At the r²SCAN level, GaAs (F-43m) (in shear on (001) along [100], other stresses relaxed) shows a distance between the Ga-As neighbours that the load stretches most (at 0% shear strain) of 2.455 Å, a distance between the Ga-As neighbours that the load stretches most (at 1.4% shear strain) of 2.461 Å, a distance between the Ga-As neighbours that the load stretches most (at 3.5% shear strain) of 2.470 Å, a distance between the Ga-As neighbours that the load stretches most (at 7% shear strain) of 2.486 Å, a distance between the Ga-As neighbours that the load stretches most (at 10.5% shear strain) of 2.504 Å and a distance between the Ga-As neighbours that the load stretches most (at 14% shear strain) of 2.524 Å.